Simulation summary

KYAs₂O₇ in C2, no. 5 was studied in r²SCAN, where its electron mass 19° off the a-axis equals 0.47 m₀, its electron effective mass at 19° from the normal to the ab plane equals 0.57 m₀ and its electron effective mass along the b axis equals 0.64 m₀.
Within r2SCAN+rVV10, Sr₃CaPo₄ in Cmmm, no. 65 is found to have an electron effective mass along the b axis of 0.35 m₀, an electron effective mass along a of 0.37 m₀ and an effective electron mass in the c direction of 0.37 m₀.
Within r²SCAN, Cs2Th(AsO4)2 in I41/amd is found to have an electron effective mass in the ab plane of 0.69 m₀ and an effective electron mass in the c direction of 0.43 m₀.
Within r2SCAN+U, RaNiCm2O5 in Immm is found to have an effective electron mass in the c direction of 0.70 m₀, an electron effective mass along the b axis of 1.1 m₀ and an electron effective mass along a of 1.6 m₀.